Calculated properties

Crystal  Space group  System  Method  Remark  Result
amorphous In-Ga-Zn oxide (In:Ga:Zn = 4:1:1)  -  O atom (bonded to 2 In and 2 Ga; 2.78 Å from the defect) at an O vacancy with one H 4.0 Å away (charge -1; as H on metal; the missing O was bonded to 4 In; the metals nearest to the vacant site are In at 1.7 Å, In at 1.9 Å, In at 2.0 Å, Zn at 3.7 Å and Ga at 3.8 Å)  r²SCAN  not checked against measurements; a learned potential made the glass; metals trap two of the electrons, and in HSE06 such forms are almost never as stable as charge +1; without the cell's charged background, about 0.2 eV higher per unit of positive charge; with the core hole its sign may differ  initial-state O 1s binding-energy shift (relative to its element's mean in the defect-free film) 0.42 eV; initial-state O 1s binding-energy shift (relative to the same atom without the defect) -0.14 eV
clean Cu(111)  -  N atom (in C2H6N; bonded to 2 C, and to 2 Cu of the surface) of reacted Sn(NMe2)4 (split into C6H18N3Sn (on Cu) and C2H6N (on Cu)), coverage 0.67 per nm²  PBEsol ΔSCF on r²SCAN+rVV10 geometries  its lab check passed, but had no case like this; other products may be lower  core-level N 1s binding energy (from the Fermi level, calibrated to one measured line) 397.85 eV
ordered Hf$_{0.5}$Zr$_{0.5}$O$_2$  P2$_1$, #4  Au$_{\mathrm{i}}$ center, an ordered alloy  HSE06  a lower state may be missing; the carriers may be the host's own; a further charge may be stable; this method missed its lab check  lowest stable charge -1 e
O vacancy with added NH near the a-Al$_2$O$_3$/a-SiO$_2$ interface  -  0.6 Å into the amorphous Al2O3 from interface 1  HISS  one site in one model; the same calculation in HSE06 missed its lab check  transition level above valence band of amorphous Al2O3 (+1/0) 1.84 eV
CoCp2 adsorbed on bare Ir(111)  -  coverage 0.98 per nm², intact  r²SCAN+rVV10  this method missed its lab check; partly dissociated, with a bond stretched by over 18%  adsorption energy (negative if bound) -2.84 eV
a-InGaO (In:Ga = 1:5)  -  O atom (bonded to 3 In at 2.07 to 2.09 Å), defect-free, quenched sample 3  r²SCAN with semicore states  such values missed their lab check; a learned potential made the glass  quadrupole coupling C_Q of ¹⁷O 4.35 MHz
AlN  P63mc  ordered alloy with Y on 1 of 4 Al sites, wurtzite structure, neutral Al3YN4 cell of symmetry P3m1, Y fills whole (0001) planes, in shear on (10-10) along [-12-10], other stresses relaxed  HSE06 on r²SCAN geometries  not checked against measurements; the cell distorts with no load, and only one orientation of that was followed; a plane has slipped, so the cell is no longer wurtzite; earlier instabilities weren't tested  ideal shear strength (estimated at r2SCAN's peak strain) 14.4 GPa
amorphous indium gallium zinc oxide with an atomic ratio of In:Ga:Zn = 5:1:3  -  Zn atom (bonded to 4 O; 3.35 Å from the defect) at an O vacancy with one H 3.0 Å away (charge -1; as H on metal; the missing O was bonded to 1 Ga and 2 Zn; the metals nearest to the vacant site are Ga at 1.6 Å, Zn at 1.7 Å, Zn at 2.0 Å, Zn at 3.0 Å and Zn at 3.2 Å)  r²SCAN  not checked against measurements; a learned potential made the glass; it may ionize in a larger cell; metals trap two of the electrons, and in HSE06 such forms are almost never as stable as charge +1; without the cell's charged background, about 0.2 eV higher per unit of positive charge; with the core hole its sign may differ  initial-state Zn 1s binding-energy shift (relative to its element's mean in the defect-free film) 0.22 eV; initial-state Zn 1s binding-energy shift (relative to the same atom without the defect) 0.04 eV
H$_3$PO$_4$-promoted aqueous-phase hydrolysis of the Si-O linkage in the Si(OSiH$_3$)$_2$F-OSiH$_3$ cluster representing SiO$_2$  -  3 further explicit waters, etchant at 1 mol/L, associative path  ωB97M-V/SMD//B3LYP-D4  this method missed its lab check  Gibbs energy of the second intermediate relative to the separated reactants (adduct, 25 °C) 56.0 kJ/mol
regular Si–O bond, near-interface, SiO$_2$ on Si$_{0.75}$Ge$_{0.25}$(001), strained to Si  -  0.6 Å into the Si0.75Ge0.25 from interface 1, total charge 0, reaction: Si-O + NH3 → Si-NH2 + H-O  r²SCAN+rVV10 + transition-state theory with a kT/h prefactor  one path at one site in one model; the bonds that change differ from those named; not checked against measurements  log10 of the zero-point-corrected forward rate per second (at 125 °C) -8.5; log10 of the zero-point-corrected forward rate per second (at 400 °C) 0.5
an extra Ag atom in amorphous Zr2Al2O7  -  charge -1, Fermi level at mid-gap, mean over cells' lowest sites  r²SCAN  not checked against measurements; a learned potential made the glass; charge or spin leaves the guest in some cells  solution energy (against bulk Ag) 4.15 eV; solution energy (against a free Ag atom) 1.28 eV
breaking of the In-As bond in a cluster model of InAs, In(OH)$_2$(H$_2$O)-AsH$_2$, on reaction with HF in the aqueous phase  -  6 further explicit waters, etchant at 1 mol/L, a path on which the metal first binds the new group  ωB97M-V/SMD//B3LYP-D4  this method missed its lab check; includes the metal's uptake of water; the metal may hold too few waters  electronic energy of the product complex relative to the separated reactants -81.3 kJ/mol
CdTe (space group F-43m) doped with 2.3×10²⁰ cm⁻³ I occupying 1.56% of the Te sublattice  -  periodic array of neutral dopants, at the undoped r2SCAN+rVV10 lattice, no spin-orbit coupling  LAK on r²SCAN geometries  the same calculation in HSE06 missed its lab check  Fermi level above the valence band edge 2.139 eV; rise of the absorption edge 0.802 eV; optical effective mass of the electrons 0.278 m_e; unscreened plasma energy 1.06 eV
Nb_4 cluster supported on a MoTe$_2$ monolayer  -  unreacted with the surface  PBEsol  the same calculation in r2SCAN+rVV10 missed its lab check  energy of the heaped or upright form less the flat-lying form -0.58 eV
formation of Ti$_5$Si$_3$(s) + 10 C$_6$H$_6$(g) + 9 SiCl$_4$(g) + 6 H$_2$(g) from 5 Ti(C$_6$H$_6$)$_2$(g) + 12 SiHCl$_3$(g)  -  -  r²SCAN+rVV10//rev-vdW-DF2  this method missed its lab check, putting depositions too far uphill  electronic reaction energy -5.54 eV; reaction free energy with each gas at 1 bar (200 °C) -9.60 eV; reaction free energy with each gas at 1 bar (300 °C) -10.41 eV; reaction free energy with each gas at 1 bar (400 °C) -11.22 eV
hexagonal tantalum(III) nitride (TaN)  P$\bar{6}$2m, #189  ε-phase structure, in shear on (01-10) along [0001], other stresses relaxed  r²SCAN  -  strain normal to the plane (at 1.4% shear strain) 0.0 %; strain normal to the plane (at 3.5% shear strain) 0.1 %; strain normal to the plane (at 7% shear strain) 0.4 %; strain normal to the plane (at 10.5% shear strain) 0.8 %; strain normal to the plane (at 14% shear strain) 1.4 %; strain normal to the plane (at 17.5% shear strain) 2.2 %
cubic ruthenium monoaluminide (RuAl)  Pm$\bar{3}$m, #221  Ca diffusing by the vacancy mechanism, on Ru's site, paired with a vacancy of Ru  PBEsol on r²SCAN geometries  not checked against measurements  solute-vacancy binding energy (positive if they attract) 0.36 eV
decomposition of adsorbed Ru(CH$_2$CHCHCH$_2$)(CO)$_3$ to adsorbed Ru(CO)$_3$ and adsorbed CH$_2$CHCHCH$_2$ on Ru(0001) with 10.1 preadsorbed O atoms per nm²  -  1.59 nm² cell  harmonic transition-state theory on RPBE//rev-vdW-DF2  the barrier may be too high, as the path starts above the reactants' lowest state; only an estimate, as no saddle converged; may be too fast, as any rise to the separated fragments isn't counted  log10 of the reaction probability per collision from the gas (300 °C, if the layer doesn't block it) -19.7
amorphous indium gallium zinc oxide with an atomic ratio of In:Ga:Zn = 5:1:6  -  O atom (bonded to 3 In and 1 Ga; 3.58 Å from the defect) at an O vacancy holding two H (charge 0; as two H on metals; the missing O was bonded to 1 In and 2 Zn; nearest metals Zn at 1.9 Å, In at 2.1 Å, Zn at 2.1 Å, Zn at 2.8 Å and Zn at 3.0 Å)  r²SCAN  not checked against measurements; a learned potential made the glass; includes a lasting rearrangement of the glass; with the core hole its sign may differ  initial-state O 1s binding-energy shift (relative to its element's mean in the defect-free film) 0.16 eV; initial-state O 1s binding-energy shift (relative to the same atom without the defect) -0.02 eV
4H-carborundum  -  Al$_{\mathrm{i}}$ center, 4H polytype, charge +1  PBEsol  from a small supercell, whose images affect the defect strongly  distance from Al to Si (the 6th nearest Si) 2.49 Å; stretching force constant between Al and Si (the 6th nearest Si) 6.4 eV/Å²
gaseous Cr(CO)5(PH3)  -  name: pentacarbonyl(phosphine)chromium  ωB97M-V without VV10//ωB97X-D3(BJ)  -  dipole moment 3.31 D
interstitial H in the near-interface region of a pseudomorphic Al$_{0.25}$Ga$_{0.75}$As/GaAs(001) heterostructure  -  5.6 Å into the Al0.25Ga0.75As from interface 1, bonded to 1 As + 1 Ga at charge +1, bonded to 1 Al at charge -1, Fermi level at the VBM of GaAs, against H2 molecules  HSE06  one site in one model; its depth differs with its charge; not checked against measurements  formation energy (charge -1) 2.14 eV
amorphous In-Ga-Zn oxide (In:Ga:Zn = 2:1:3)  -  O atom (bonded to 1 In and 3 Zn; 3.43 Å from the defect) at an O vacancy (charge 0; the missing O was bonded to 2 In and 2 Zn; nearest metals In at 1.6 Å, Zn at 1.8 Å, In at 2.3 Å, Zn at 2.5 Å and Zn at 3.4 Å)  r²SCAN  not checked against measurements; a learned potential made the glass; with the core hole its sign may differ  initial-state O 1s binding-energy shift (relative to its element's mean in the defect-free film) 0.22 eV; initial-state O 1s binding-energy shift (relative to the same atom without the defect) 0.07 eV
restructured fluorinated hexagonal La$_2$O$_3$(0001) bearing F, with 0.8 O per nm² each replaced by 2 F  -  reaction O(surface) + 2 HF(g) → 2 F(surface) + H2O(g), 1.20 nm² cell  r²SCAN+rVV10  not checked against measurements  mean reaction energy (from zero up to this coverage) -1.95 eV